Computed values

LDA on r2SCAN+rVV10 geometries predicts that a T-phase (P42/nmc) ZrO2 (100) film with 8 layers of metal ions and vacuum on both sides (indexed on a 3.6 × 3.6 × 5.2 Å cell, 1×2 cell, bare) (remark: not checked against measurements) has an energy of the crystal that it was cut from relative to the bulk monoclinic (P21/c) phase of 54.7 meV per cation.
r2SCAN on r2SCAN+rVV10 geometries predicts that a substrate-free HfO2 film with a thickness of 6 cation layers, cut parallel to the (001) plane of the polar Pca21 crystal (polar axis c, with 2 × (O replaced by NH) on each face per 26 Å² cell, faces named by its polarization as cut) (remark: not checked against measurements) has an energy of the crystal that it was cut from relative to the bulk monoclinic (P21/c) phase of 61.7 meV per cation.
PBEsol on r2SCAN+rVV10 geometries gives a substrate-free Hf0.5Zr0.5O2 film with a thickness of 6 cation layers, cut parallel to the (111) plane of the polar Pca21 crystal (polar axis c, Hf and Zr in alternate planes, bare) (remark: not checked against measurements) an energy of the crystal that it was cut from relative to the bulk monoclinic (P21/c) phase of 55.2 meV per cation and a vacuum level at the polarization's positive face minus that at its negative face of -2.08 eV.